[DFT (r2SCAN)] Lu2Sc2SiBiTe2 (space group Cmmm): density = 7.50 g/cm3, crystal binding energy relative to isolated atoms = 4.61 eV atom⁻¹, electronic DOS g(EF) = 0.307 per eV per atom
[DFT (r2SCAN)] Mg₃Pt₃Ge₄ (space group #229): density = 8.82 g/cm3, formation energy ΔEcp relative to the most competing phases = 55 meV/atom, crystal binding energy relative to isolated atoms = 4.30 eV atom⁻¹, electronic DOS g(EF) = 0.21 per eV per atom
[DFT (r2SCAN)] Sc2GeSe (space group R-3m): density = 4.80 g/cm3, formation energy ΔEcp relative to the most competing phases = 2 meV/atom, crystal binding energy relative to isolated atoms = 5.04 eV atom⁻¹, electronic DOS g(EF) = 0.15 per eV per atom
[DFT (r2SCAN)] Y₆ScS₈ (space group #225): density = 4.19 g/cm3, formation energy ΔEcp relative to the most competing phases = -2 meV/atom, crystal binding energy relative to isolated atoms = 5.81 eV atom⁻¹, electronic DOS g(EF) = 0.36 per eV per atom
[DFT (r2SCAN)] Pb3Re3O11 (space group Pn-3): density = 10.22 g/cm3, formation energy ΔEcp relative to the most competing phases = 85 meV/atom, crystal binding energy relative to isolated atoms = 5.18 eV atom⁻¹, electronic DOS g(EF) = 0.37 per eV per atom
[DFT (r2SCAN)] K₃Na(TeO₃)₂ (space group #147): density = 3.60 g/cm3, formation energy ΔEcp relative to the most competing phases = 19 meV/atom, crystal binding energy relative to isolated atoms = 3.72 eV atom⁻¹
[DFT (PBEsol)] CaZr₂MoIn₂ (space group #123): density = 6.89 g/cm3, formation energy ΔEcp relative to the most competing phases = 46 meV/atom, electronic DOS g(EF) = 0.74 per eV per atom
[DFT (r2SCAN)] Sc2ZrNbN4 (space group R-3m): density = 6.06 g/cm3, formation energy ΔEcp relative to the most competing phases = 82 meV/atom, crystal binding energy relative to isolated atoms = 6.83 eV atom⁻¹, electronic DOS g(EF) = 0.27 per eV per atom